ωB97M-V/SMD//B3LYP-D4 predicts that the Si-O bond-breaking step in wet etching of low-k SiCOH (modeled by the Si(CH₃)(OH)₂-OSiH₃ cluster) by aqueous HF₂⁻ (2 added explicit waters, c(etchant) = 1 mol/L, along the associative path) (remark: this method missed its lab check) has a Gibbs energy of the reactant complex relative to the separated reactants (25 °C) of 11.7 kJ/mol, a Gibbs energy of the first transition state relative to the separated reactants (Si-F forms, 25 °C) of 54.7 kJ/mol, a Gibbs energy of the intermediate relative to the separated reactants (adduct, 25 °C) of 43.7 kJ/mol, a Gibbs energy of the second transition state relative to the separated reactants (Si-O breaks and H transfer, 25 °C) of 50.2 kJ/mol and a Gibbs energy of the product complex relative to the separated reactants (25 °C) of 8.0 kJ/mol.
DFT-r2SCAN gives C on As's site next to Si on Ga's site in zinc-blende GaAs [F-43m] (charge 0, atom: C with 1 Si at 1.90 Å and 3 Ga at 2.10 Å, part of the defect) a Bader charge of C (ground state) of -1.63 e.
DFT-r2SCAN predicts that an In atom (bonded to 6 O at 2.08 to 2.41 Å) in amorphous indium-gallium oxide (2:1 In:Ga) (pristine, quenched model 8) (remark: such values missed their lab check, which had only other elements; a learned potential made the glass) has a quadrupole coupling C_Q of ¹¹⁵In of 310 MHz and a field-gradient asymmetry η of 0.34.
r2SCAN ΔSCF on r2SCAN+rVV10 geometries gives an F atom (bonded to C; one of 6 alike) of intact adsorbed hexafluoroacetylacetone (enol) on bare, unpassivated (101̄0) GaN (θ = 1.01 nm⁻²) (remark: its lab check passed, but had no case like this; at best metastable, as a reacted form is lower) a core-level F 1s binding energy (from the vacuum level of the adsorbate-free surface, calibrated to one measured line) of 692.76 eV.
LAK with a full core hole on r2SCAN geometries predicts that an O atom (neighbours Ga at 1.80 Å (which has 5 O), Zn at 2.00 Å (5 O), In at 2.12 Å (5 O); 3.04 Å from the defect) at an O vacancy (charge +2; the missing O was bonded to 2 Ga and 1 Zn; nearest metals Ga at 1.9 Å, Zn at 2.1 Å, Ga at 2.6 Å, Ga at 3.2 Å and Zn at 3.3 Å) in a-InGaZnO (In:Ga:Zn = 1:3:2) (remark: such values missed their lab check; a learned potential made the glass) has a shift of the onset of the O K-edge absorption (relative to the same atom without the defect) of -1.03 eV and a shift of the centroid of the O K-edge absorption (relative to the same atom without the defect) of 0.03 eV.
r2SCAN with half a core hole gives an O atom (neighbours Ga at 1.91 Å (which has 5 O), In at 2.13 Å (5 O), Zn at 2.17 Å (4 O), In at 2.30 Å (6 O)) in a-InGaZnO (In:Ga:Zn = 2:1:2) (pristine, quenched model 7, 1 eV broadening, energies calibrated against the measured ZnO peak) (remark: not checked against measurements; a learned potential made the glass) a peak cross-section of the O K-edge absorption (1st of 2 peaks) of 1.30 Mb and a peak cross-section of the O K-edge absorption (2nd of 2 peaks) of 1.01 Mb.
ωB97M-V/SMD//B3LYP-D4 with no outer waters gives the uncharged aqueous species [Ba(C₂H₄NO₂)(OH)(H₂O)₆] (distorted dodecahedral, singlet, ligand bound by 1 carboxyl O; ligand, in any protonation state: glycinate) an intrinsic atomic orbital charge on Ba of 1.83 e, an intrinsic atomic orbital charge on the glycinate ligand of -0.74 e, a mean intrinsic atomic orbital charge per water ligand of -0.04 e, an intrinsic atomic orbital charge on the hydroxide ligand of -0.82 e and an intrinsic atomic orbital charge on the most positive H of 0.423 e.
r2SCAN+rVV10//rev-vdW-DF2 gives CH₃C(O)CHCCH₂ adsorbed on the Al/Ru-terminated RuAl(110) surface (remark: the same calculation in rev-vdW-DF2 missed its lab check on binding energies; the slab's lower magnetic state isn't used) a harmonic free energy of adsorption at 10 Pa (200 °C) of -2.17 eV, a harmonic free energy of adsorption at 10 Pa (300 °C) of -1.85 eV and a harmonic free energy of adsorption at 10 Pa (400 °C) of -1.54 eV.
rev-vdW-DF2//r2SCAN+rVV10 gives Au(100) slab, initially bare, with I surface coverage of 3.0 atoms per square nanometre (1.34 nm² surface cell) (remark: r2SCAN+rVV10 missed its lab check on level shifts) a work function of 5.20 eV and a change in work function from the unmodified surface of -0.11 eV.
PBEsol on HSE06 geometries gives an O vacancy (charge +2; 1.3 Å into the amorphous SiO2 from the interface; nearest its centre are O at 2.6 Å, O at 2.7 Å and Si at 2.9 Å) in a stack of amorphous SiO2 on β-Ga2O3(-201) (remark: atoms' shifts narrowly missed their lab check; one small model of the interface; includes a wider rearrangement of the stack; atoms move off their sites) an initial-state O 1s binding-energy shift caused by the defect (one atom 2.6 Å from the defect's centre) of 0.93 eV, an initial-state O 1s binding-energy shift caused by the defect (one atom 2.7 Å from the defect's centre) of 1.17 eV, an initial-state Si 2p binding-energy shift caused by the defect (one atom 2.9 Å from the defect's centre) of 0.81 eV, an initial-state O 1s binding-energy shift caused by the defect (one atom 3.0 Å from the defect's centre) of 0.89 eV, an initial-state O 1s binding-energy shift caused by the defect (one atom 3.1 Å from the defect's centre, the lower in value of 2 sorts there) of 0.34 eV and an initial-state O 1s binding-energy shift caused by the defect (mean over 2 atoms 3.1 Å from the defect's centre, the higher in value of 2 sorts there) of 0.86 eV.
r2SCAN+rVV10 gives the reaction B-N + H2S → B-SH + H-N of one molecule with one B-N bond in a-BN (sp²) (at one 1.48 Å bond picked for a low transition state and for a low product, with the attacked B bonded to 3 N, and the leaving N to 3 B at angles of 102° and 143° to the bond, before the molecule comes) (remark: the glass is a bond-switching model) a Bader charge of the attacked B of 2.28 e and a Bader charge of the leaving N of -2.26 e.
DFT-HSE06 predicts that substitutional Pt on the Si site near the Si(001) surface covered with Si₃N₄ (3.9 Å from interface 1 on the Si side) (remark: one site in one model; one charge is only metastable) has a transition level above valence band of Si (+2/+1) of -0.18 eV and a transition level above valence band of Si (-1/-2) of 1.37 eV.